{"compound": "wolframite-type magnesium molybdate", "method": "DFT (PBEsol)", "formation energy [eV/atom]": -2.39, "measured": "MgMoO4 (C2/m): formation enthalpy = -1401.2 kJ/mol (298 K)"}
{"compound": "Cs2KRbMg2Cd2Sb4", "space_group": "Fmm2", "method": "DFT (LDA)", "calculated band gap [eV]": 0.21}
{"compound": "SrNbO3(11-20) surface", "space_group": "R-3c", "system": "8.5 Å thick layer", "method": "DFT (PBEsol)", "surface energy [J/m2]": 1.39}
{"compound": "Hf3Zr4CN6", "space_group": "P1", "system": "B replacing N (site 1 of 6), substituted fraction x = 1/12", "method": "DFT (PBEsol)", "substitution energy [eV]": 2.25}